Simulation summary

1. Mg8NiIr2 (C2/m): r²SCAN interband imaginary permittivity ε″ at 3 eV 13, interband imaginary permittivity ε″ at 5 eV 3.1
2. orthorhombic Ca-Mg-Rh compound CaMgRh (Imma): r²SCAN interband imaginary permittivity ε″ at 0.5 eV 54, interband imaginary permittivity ε″ at 0.75 eV 27, interband imaginary permittivity ε″ at 1 eV 18, interband imaginary permittivity ε″ at 1.25 eV 20, interband imaginary permittivity ε″ at 1.5 eV 24, interband imaginary permittivity ε″ at 2 eV 14